DFT results

Crystal & Space group & System & Method & Result \\
\hline
V2Ru3Zn & P4/mmm, No. 123 & - & PET-MAD-S 1.6 (machine-learned potential) & lowest optical phonon at the zone centre (negative if imaginary) 94.40 cm⁻¹ \\
Pt3Au6ZnHg2 & Cmm2, No. 35 & (100) plane strained biaxially by +2%, remaining dimensions unchanged & r2SCAN & lowest optical phonon at the zone centre (negative if imaginary) 28.12 cm⁻¹ \\
Y2TaNbO8 & P2, No. 3 & - & HSE06 & energy of formation -3.4 eV/atom \\
KTaAs2 & I-42d, No. 122 & - & GW (G0W0 from PBEsol) & calculated band gap 1.2 eV \\